Calculated properties

| Formula | Symmetry | System | Functional | Remark | Result |
|---|---|---|---|---|---|
| single gallium solute atom on a substitutional site 4.4 Å below the (110) surface of molybdenum | - | - | BEEF-vdW on rescaled rev-vdW-DF2 geometries | the same calculation in rev-vdW-DF2 missed its lab check on pure metals | substitution energy (Ga taken from gaseous GaH3 minus 3/2 H2, Mo returned to solid Mo) -1.43 eV |
| the gas-phase dissociation TeH(SH) → TeH + SH | - | - | PBE0-D3(BJ)//ωB97X-D3(BJ) | not checked against measurements | bond dissociation energy at 0 K 2.17 eV |
| GaMe3 adsorbed on a free monolayer of MoS2 | - | coverage 0.72 per nm², intact | HSE06-D3//r²SCAN+rVV10 | not checked against measurements | adsorption energy (negative if bound) -0.72 eV |
| rutile GeO2 | P4_2/mnm | F–vacancy complex (FO–VO), in the lowest form on its migration path | HSE06 | the pair may not be bound; a rival form or path lies close; not checked against measurements | lowest principal value of the elastic dipole (positive if it expands the crystal) (charge +3, Fermi level at the valence band top) -6.8 eV; middle principal value of the elastic dipole (positive if it expands the crystal) (charge +3, Fermi level at the valence band top) 11.5 eV; highest principal value of the elastic dipole (positive if it expands the crystal) (charge +3, Fermi level at the valence band top) 26.8 eV |
| wurtzite ZnO | P6_3mc | Se atom occupying an O lattice site (SeO), charge +2, atom: Se with 1 O at 1.94 Å and 4 Zn at 2.39 to 2.61 Å, part of the defect | r²SCAN ΔSCF | such values missed their lab check, which had only other elements | initial-state part of the Se 3d shift (relative to Se on O's site at charge 0) 2.57 eV |
| bare Ru(0001) | - | tris(dimethylamino)silane adsorbed on a full inhibitor layer of (dimethylamino)trimethylsilane (bound by SiMe3(NMe2) → SiC5H14N* + ½ H2; 1.9 per nm²), less one molecule per cell,, 1.57 nm² cell, gas at 10 Pa | transition-state theory on optB88-vdW//r²SCAN+rVV10 | not checked against measurements; with estimated vibrations | log10 of the equilibrium fractional coverage by the intact molecule, ignoring reactions (250 °C) -2.2 |
| cyclo[CH2CH2CH2CH2CH] adsorbed on Ir(111) | - | - | rev-vdW-DF2 | - | net Bader charge on the adsorbate -0.02 e; work function change on adsorption (one adsorbate per 1.03 nm²) -0.80 eV; highest harmonic wavenumber of the adsorbate 2995 cm-1 |
| the gas-phase dissociative ionization e⁻ + N2O → NO⁺ + N + 2 e⁻ | - | parent molecule: nitrous oxide | CCSD(T)//ωB97X-D3(BJ) | - | thermochemical threshold energy at 0 K 14.00 eV |
| a-Al2O3 slab with 7.2 surface OH per nm² | - | isopropoxodimethylaluminium adsorbed on a full inhibitor layer of aniline (bound by aniline + OH* → C6H6N* + H2O; 4.5 per nm²), 1.11 nm² cell, gas at 10 Pa | transition-state theory on rev-vdW-DF2//r²SCAN+rVV10 | not checked against measurements; one patch of a glass that a learned potential made; the slab has a lower form; with estimated vibrations | log10 of the equilibrium fractional coverage by the intact molecule, ignoring reactions (250 °C) -9.9 |
| yttrium–hafnium neutral-atom pair in isolation | - | lowest electronic state found, spin-unrestricted | scalar-relativistic PBE0 | unlike r2SCAN's | net number of unpaired spins (1.6 Å apart) 1 |
| reaction of HF with Si(OSiH3)F2–OSiH3 (model compound for SiO2) that cleaves the Si–O linkage in aqueous solution | - | 6 further explicit waters, etchant at 1 mol/L, associative path | PBE0-D3(BJ)/SMD//B3LYP-D4 | this method missed its lab check; the change with temperature is unreliable | log10 of the Eyring rate per bond in s⁻¹ (80 °C, 1 mol/L of etchant) 3.1 |
| C96H54 model of a-C:H at 36 at% H | - | reaction C=C + H2O → C(OH)-CH of one molecule with one C=C bond, at one 1.34 Å bond picked as typical, with the attacked C bonded to 1 H and 2 C, and the double bond's other C to 1 H and 2 C at angles of 119° and 121° to the bond, with the molecule beside it, before it reacts | r²SCAN+rVV10 | the glass is a bond-switching model | Bader charge of the attacked C 0.05 e; Bader charge of the double bond's other C -0.17 e; Bader charge of the molecule's O -1.27 e; Bader charge of the transferred H 0.61 e |